Calculated properties

La on Al's site in In3AlAs4 (space group P-43m) (an ordered alloy) was studied in r2SCAN+rVV10 with HSE06 band edges, where its only stable charge equals 0.00 e.
Within ωB97M-V without VV10//ωB97X-D3(BJ), gaseous BMe(PH3) (name: methyl(phosphine)boron) (remark: not checked against measurements; a ground state's spin is unsure) is found to have a mean static electronic polarizability of 9.87 Å³.
Within HSE06 on r2SCAN+rVV10 geometries, an unsupported 6-cation-layer (101) slab cleaved from ferroelectric o-HfO$_{2}$ (Pca21) (polar c axis, 36 Å² surface cell with 3 H$_{2}$O adsorbed per face and 1 H⁺ moved from the P+ face to the P− face) (remark: not checked against measurements) is found to have a surface energy (mean of both faces, relative to the crystal and free H2O at 0 K) of -0.04 J/m2, an energy relative to the bulk monoclinic (P21/c) phase and free H2O at 0 K of 59.2 meV per cation, an energy of the crystal that it was cut from relative to the bulk monoclinic (P21/c) phase of 72.4 meV per cation and an energy change from the bare film (per cell, taking up H2O, negative if favorable) of -8.908 eV.
Within rev-vdW-DF2, the reaction Ti(N(CH3)2)2Cl2* → Ti(CH3NCH2)(N(CH3)2)Cl2* + H* on N/Ti-terminated TiN(100) (remark: this method missed its lab check; the barrier may be too low, as DFT didn't follow the whole path) is found to have an activation barrier from the adsorbed reactant of 1.70 eV and an energy of the transition state relative to the gas-phase reactant of -1.68 eV.
Within RPBE at r2SCAN's lattice, an O interstitial ($\mathrm{O_{i}}$) in 4H-SiC (polytype 4H, total charge Q = 0, local symmetry Cs) is found to have a bond length O-C (at the defect) of 1.419 Å.
gaseous OsOCl2 (name: dichlorooxoosmium) was studied in ωB97M-V//ωB97X-D3(BJ), where its electronic energy of the triplet relative to the singlet equals 0.32 eV.
Within r2SCAN+rVV10, one Ca atom on free-standing pristine monolayer 1T-TiS2 (at the transition state for passing through) is found to have a distance from the sheet's mid-plane of 0.06 Å, a Bader charge of Ca of 1.41 e, a Hirshfeld moment of Ca of 0.00 μB, a net spin moment of 0.01 μB, a shortest Ca-S distance of 2.66 Å and a shortest Ca-Ti distance of 2.69 Å.
Within r2SCAN+rVV10 with PBEsol's Born charges and ε∞, Si-substituted rutile TiO$_{2}$ (1 Si_Ti per 8-f.u. cell) (stress-free, space group C2/m, the ideal rutile cell's axes a ≤ b, single domain at 0 K and fixed strain) (remark: this method missed its lab check; undoped rutile TiO2 comes out much too soft) is found to have a lowest principal static permittivity of 78.1, a middle principal static permittivity of 91.9 and a highest principal static permittivity of 119.